iron germanide (Fe3Ge) [Fm-3m, no. 225] was studied in PW91 (remark: doubtful), where its density of states within about 0.2 eV of the Fermi level equals 0.766 states/eV per atom. titanium vanadium oxide (TiV3O8) [P2/m, no. 10] was studied in SevenNet-0 (machine-learned potential), where its shear modulus (Hill average) equals 65.36 GPa, its Young's modulus (Hill average) equals 178.6 GPa, its Poisson's ratio (Hill average) equals 0.366, its longitudinal speed of sound in a polycrystal equals 8.421 km/s, its transverse speed of sound in a polycrystal equals 3.868 km/s and its elastic Debye temperature equals 594.2 K. NaCl [P63/mmc] was studied in PBE+D3(BJ), where its theoretical smallest direct gap equals 4.739 eV. In the lab, NaCl (cubic, Fm-3m) shows a band gap of 8.8 eV. YCoTeSe [P3m1] was studied in LDA, where its volume equals 19.6 Å³ per atom. GeMgN4Pb2 [Aem2, no. 39] was studied in PET-OMat-S (machine-learned potential), where its bulk modulus equals 92 GPa. Within GFN1-xTB (tight binding), a sheet of MoSe2 (+1% biaxial strain in its plane) is found to have an energy relative to the unstrained cell of 1.913 meV/atom and a mean in-plane stress, positive in tension of 0.923 N/m. Within HSE06, a two-dimensional structure of GeSe (isotropic in-plane strain of -1%) is found to have a theoretical band gap of 3.01 eV. tungsten molybdenum sulfide (WMo3S8) [P-6m2, no. 187] was studied in r²SCAN+rVV10, where its elastic constant C13 equals 10.24 GPa, its elastic constant C33 equals 48.59 GPa, its elastic constant C44 equals 15.67 GPa and its Poisson's ratio (Hill average) equals 0.218. T2-MgAl2C2 [P-3m1] was studied in PBE, where its energy of formation equals -0.11 eV per atom. Within RPBE, Li8OSe3 [Pm-3m, no. 221] (lattice parameters set to Li8S3O values) (remark: doubtful) is found to have a hole mass (harmonic mean over directions) of 0.843 m_e. A sheet of ScInNb2S4Se4 (+4% biaxial strain in its plane) was studied in rVV10 (remark: doubtful), where its ionization potential equals 5.79 eV. Within GFN1-xTB (tight binding), C4Si3Sn [P-43m, no. 215] (uniaxial strain ∥ [111]: -1%) is found to have a lowest optical phonon at the zone centre (negative if imaginary) of 189.2 cm⁻¹. Within PBE, MgZn3O4 [I-42m] (-1.5% biaxial strain in the (001) plane) is found to have a lowest optical phonon at the zone centre (negative if imaginary) of 130.9 cm⁻¹. magnesium zinc selenide (MgZnSe2) [P3m1, no. 156] was studied in r2SCAN, where its lowest optical phonon at the zone centre (negative if imaginary) equals 55.94 cm⁻¹. AuCuSn2 [P-6m2] was studied in PET-OMat-S (machine-learned potential), where its elastic constant C44 equals 28.36 GPa. Within vdW-DF-C09, La2ScInO6 [P21/c] (+1.2% biaxial strain in the (001) plane) is found to have a hole mass (harmonic mean over directions) of 1.248 m_e.